Simulation summary

At the harmonic transition-state theory on optB88-vdW//rev-vdW-DF2 level, cyclo[CH$_2$CH$_2$CH$_2$CHCH]* → cyclo[CH$_2$CH$_2$CHCHCH]* + H* on Rh(100) (remark: the same calculation in rev-vdW-DF2 missed its lab check on barriers) shows a decadic logarithm of the forward rate coefficient in s⁻¹ at 200 °C of 11.0, a decadic logarithm of the forward rate coefficient in s⁻¹ at 300 °C of 11.4, a decadic logarithm of the forward rate coefficient in s⁻¹ at 400 °C of 11.6, a 300 °C reverse rate constant per site at unit coverages, log10(k/s⁻¹) of 6.9 and a log10 of the reaction probability per gas-surface collision at 300 °C of 0.0.